When the (1 1 0) surface of Ni1 V8 (I4/mmm) (NSP calculation) is calculated with r2SCAN, the surface energy is 2.6 J/m2.
When the (001) surface of TmCoO3 (Pnma) (no spin) is calculated with r²SCAN+U, the surface energy is 2.0 J/m2.
When the (1 2 1) surface of orthorhombic LaTiO3 is calculated with r²SCAN+rVV10, the surface energy is 1.4 J/m2.
We ran r2SCAN on the (0 0 1) surface of Ag1 In2 Y1 (I4/mmm) and found that its surface energy is 0.9 J/m2.